Pd₃Ni₂CoFe₄Mn₂ (space group Pmm2)
functional: PET-OMat-S (machine-learned potential)
isotropic aggregate V_S: 2.514 km s⁻¹
Debye temperature derived from elastic moduli: 357.3 K

In7P2As4Sb (space group R3m), neutral Sb-on-As antisite (site 3 of 4), 42-atom cell, from the pure elements
functional: r2SCAN+D4
remark: doubtful: it includes the strain energy of another functional's geometry
formation energy: 0.45 eV